CdAsSe3 (R-3) by r2SCAN+D3(BJ) → hole effective mass mh* harmonically averaged over directions 0.930 mₑ
RbLi2ScAs2 (#164) by LDA → hole effective mass mh* harmonically averaged over directions 0.201 mₑ, VRH shear modulus G 28.42 GPa, aggregate Young's modulus Y (VRH) 69.81 GPa, elastic stiffness constant C11 95.31 GPa, elastic stiffness constant C12 17.62 GPa
SrScAgSe3 (Cmcm) by r2SCAN+D3(BJ)-ATM → hole effective mass mh* harmonically averaged over directions 0.426 mₑ
HfZrTiTeS5 (P1) by r2SCAN+D3(BJ) → hole effective mass mh* harmonically averaged over directions 0.371 mₑ, frequency of the highest optical mode at Γ in the computed cell 329.1 cm-1, E_mix (ref. HfZrTiS6 and HfZrTiTe6, both R3) 10.71 meV per atom
VNIBr3 (P-1) by mBEEF → hole effective mass mh* harmonically averaged over directions 1.270 mₑ
Al5P2As2Sb (#160) by r²SCAN → hole effective mass mh* harmonically averaged over directions 0.295 mₑ
Ba3GeS3O2 (Cmm2) by PBEsol (remark: doubtful) → hole effective mass mh* harmonically averaged over directions 0.676 mₑ
KAcPb2Se4 (I4/mmm) by r²SCAN → hole effective mass mh* harmonically averaged over directions 0.203 mₑ
W2Mo2S7Se (#156) by LDA → hole effective mass mh* harmonically averaged over directions 0.982 mₑ
AlNbO4 (#13) by LDA (remark: doubtful) → hole effective mass mh* harmonically averaged over directions 2.013 mₑ
RbTl2InBr4 (#10) by PBEsol (remark: doubtful) → hole effective mass mh* harmonically averaged over directions 0.328 mₑ
HfHgS2 (#156) by TASK → hole effective mass mh* harmonically averaged over directions 0.862 mₑ
Ba4CaTe5 (#166) by r²SCAN → hole effective mass mh* harmonically averaged over directions 0.507 mₑ
GaAl4Sb5 (#8) by r²SCAN → hole effective mass mh* harmonically averaged over directions 0.176 mₑ
Li2Ag2TiS4 (#121) by SG4 → hole effective mass mh* harmonically averaged over directions 0.785 mₑ
Na2Ga2SeTe3 (#5) by LDA → hole effective mass mh* harmonically averaged over directions 0.358 mₑ
KLiZnO2 (#156) by TM → hole effective mass mh* harmonically averaged over directions 1.159 mₑ
HgZn2SeTe2 (#44) by r²SCAN → hole effective mass mh* harmonically averaged over directions 0.165 mₑ
NaHgSbO4 (#82) by PBEsol (remark: doubtful) → hole effective mass mh* harmonically averaged over directions 5.750 mₑ
antifluorite Li2O by r²SCAN (remark: doubtful) → hole effective mass mh* harmonically averaged over directions 1.398 mₑ
LuAgOS (Cmme) by AM05 (remark: doubtful) → hole effective mass mh* harmonically averaged over directions 0.447 mₑ
Te2P2S (R-3m) by r2SCAN+D4 → hole effective mass mh* harmonically averaged over directions 0.263 mₑ
Fe3RuGa12 (Amm2) by r2SCAN+rVV10 → hole effective mass mh* harmonically averaged over directions 0.704 mₑ, E_mix (ref. FeGa3 and RuGa3, both P42/mnm) 4.165 meV per atom
BaCaHf2O6 (#44) by r²SCAN (remark: doubtful) → hole effective mass mh* harmonically averaged over directions 0.954 mₑ